Computed values

Calculations on TiVMo₂N₄ in P3m1, no. 156 with DFT-LDA yield an average DOS within approximately ±0.4 eV of the Fermi level of 0.524 states/eV per atom.
Calculations on Pb_Nb (14-fold site) in Ta₄Nb₃V in P4/mmm, no. 123 (1 in every 12 substituted) with r2SCAN-L yield an average DOS within approximately ±0.4 eV of the Fermi level of 1.261 states/eV per atom.